crystal	symmetry	system	theory	remark	result
NH₂CH₂CH₂NH₂(a) → NH₂CH₂CH₂NH(a) + H(a) on NiAl(110)-Al/Ni	-	-	harmonic transition-state theory on rev-vdW-DF2	this method missed its lab check on barriers	200 °C forward rate constant, log10(k/s⁻¹) 5.9; 300 °C forward rate constant, log10(k/s⁻¹) 7.1; 400 °C forward rate constant, log10(k/s⁻¹) 7.9; log10(k_rev/s⁻¹) at 300 °C, per site at unit coverages 5.8; base-10 logarithm of the reactive sticking coefficient at 300 °C 0.0
the gas-phase reaction BiCl2I → BiCl2 + I	-	-	r2SCAN-D4//PBE0-D3(BJ)	not checked against measurements	reaction enthalpy for bond cleavage at 298 K 195.1 kJ/mol
gaseous Se(SiMe3)2	-	name: bis(trimethylsilyl)selenium	binary-encounter-Bethe (BEB) theory on Hartree-Fock orbitals with an ωB97M-V threshold	not checked against measurements	electron-impact TICS at 10 eV 0.539 Å²; electron-impact TICS at 12 eV 1.56 Å²; electron-impact TICS at 15 eV 4.26 Å²; electron-impact TICS at 20 eV 11.0 Å²; electron-impact TICS at 30 eV 20.1 Å²; electron-impact TICS at 50 eV 27.0 Å²
TS2 (In–O bond cleavage, In₂O₃ model cluster In(OH)F(H₂O)-OIn(OH)₂(H₂O), aqueous F⁻ etchant)	-	3 further explicit waters, etchant at 1 mol/L, a path on which the metal first binds the new group; at this point: In-O breaks	B3LYP-D4/C-PCM	-	interatomic distance r(In-O) for the bond to the departing group 3.123 Å; abs(ν_imag) 75 1/cm
free-standing HfO₂ slab (parent phase: monoclinic P21/c, orientation: (-101), cation layers: 8)	-	with 1 × (3 O replaced by 2 N) on each face per 35 Å² cell	one-shot HSE06 on r2SCAN+rVV10 orbitals and geometries	not checked against measurements	γ_surf (mean of both faces, relative to the crystal and free NH3 and H2O at 0 K) 3.32 J/m^2; energy with respect to the bulk monoclinic (P21/c) phase and isolated NH₃ and H₂O molecules at 0 K 897.4 meV per cation; ΔE per 3 O → 2 N substitution (vs. bare film, NH₃ in, H₂O out, negative if favorable) 3.991 eV; IE shift vs. bare film (from bulk Ev, avg. of both faces) -0.02 eV
amorphous In2O3	-	In atom (bonded to 5 O at 2.07 to 2.24 Å), defect-free, quenched sample 3	r2SCAN with semicore states	such values missed their lab check, which had only other elements; a learned potential made the glass	¹¹⁵In quadrupole coupling C_Q (eQV_zz/h) 346 MHz
gas-phase dissociative ionization e⁻ + HfCl3(OPh) → HfCl2(OPh)⁺ + Cl + 2 e⁻	-	-	r2SCAN-D4//ωB97X-D3(BJ)	not checked against measurements	thermodynamic threshold (T = 0 K) 12.39 eV
GaF₃(01-12) at its fivefold site	-	top Ga atom (originally bonded to 5 F) carrying 1 TMEDA (TMEDA = tetramethylethylenediamine), 2.01 nm² cell	r2SCAN+rVV10	-	Bader charge of the Ga atom 2.15 e; summed ligand Bader charge 0.46 e; outward displacement of the Ga atom 0.39 Å; length of the shortest bond between Ga and a surface atom 1.87 Å; remaining surface coordination of the Ga atom, ligands excluded 5
titanium nitride (TiN)	Fm-3m, cubic	under a constant hydrostatic pressure of 4 GPa, in tension along [100], other stresses relaxed, stress and strain counted from the hydrostatic state	DFT-r2SCAN	past the first instability in r2SCAN	transverse strain ε_[010] under an applied tensile strain of 10% -1.4 %; transverse strain ε_[010] under an applied tensile strain of 12.5% -1.8 %; transverse strain ε_[010] under an applied tensile strain of 15% -2.1 %; transverse strain ε_[010] under an applied tensile strain of 17.5% -2.4 %; transverse strain ε_[010] under an applied tensile strain of 20% -2.7 %
amorphous ZrO2	-	one Ar atom, at one cell's lowest site, centred 2.24 Å from the nearest atom of the undisturbed glass, closest contact Ar to O 2.59 Å, at rest	r2SCAN+rVV10	a learned potential made the glass	highest harmonic eigenfrequency of the guest with the glass immobilised 260 1/cm; guest harm. vib. freq. (2nd highest, glass fixed) 190 1/cm; harmonic wavenumber ν̃ of the 3rd highest guest mode in a rigid glass matrix 120 1/cm
amorphous InZnO_x (In/Zn = 1/1)	-	In atom (bonded to 4 O; to 5 O without the defect; 2.29 Å from the defect) at an O vacancy (charge 0; the missing O was bonded to 4 In; nearest metals In at 1.7 Å, In at 2.2 Å, In at 2.3 Å, In at 2.6 Å and Zn at 3.1 Å)	HSE06 on r2SCAN geometries	such values missed their lab check, which had only other elements; a learned potential made the glass; includes a lasting rearrangement of the glass	¹¹⁵In quadrupole coupling C_Q (eQV_zz/h) 167 MHz
N_Si in free-standing monolayer WSi₂N₄	-	-	dielectric-dependent range-separated hybrid r2SCAN	a further charge may be stable	ground-state charge for electron chemical potential at midgap -1 e; q_max (stable charge states) 0.00 e; q_min (stable charge states) -2 e
a-InGaZnO (In:Ga:Zn = 1:1:4)	-	Zn atom (neighbours O at 1.96, 1.96, 1.97 and 2.03 Å; nearest metal Zn at 2.87 Å), defect-free, quenched sample 3	LAK ΔSCF on r2SCAN geometries	not checked against measurements; a learned potential made the glass	Zn 2p core-level shift (CLS) from the mean Zn binding energy in the pristine film -0.03 eV
cyclo[C(CHC)CH(O)CHCHCHCH]* → cyclo[C(CHC)CH(O)CHCCHCH]* + H* on Ru(10-11)	-	-	harmonic transition-state theory on optB88-vdW//rev-vdW-DF2	the same calculation in rev-vdW-DF2 missed its lab check on barriers	200 °C forward rate constant, log10(k/s⁻¹) 6.9; 300 °C forward rate constant, log10(k/s⁻¹) 8.0; 400 °C forward rate constant, log10(k/s⁻¹) 8.7; log10(k_rev/s⁻¹) at 300 °C, per site at unit coverages 7.2
clean anatase-TiO₂(101) slab	-	surface Ti atom (bonded to 5 O, and to O of the adsorbate; 0.7 Å below the adsorbate-free surface's top heavy atom) beside intact adsorbed MeOH, coverage 0.86 per nm²	PBEsol ΔSCF on r2SCAN+rVV10 geometries	less sure for a transition metal in a compound	Ti 2p3/2 CLS relative to the substrate component 0.04 eV
SiHN(CH₃)₂/RhSi(011) (MnP-type, Si-terminated, axes b < a < c)	-	-	optB88-vdW//rev-vdW-DF2	the same calculation in rev-vdW-DF2 missed its lab check	formation energy ΔEf with respect to gaseous CH₄, NH₃, SiH₄ and H₂ -0.36 eV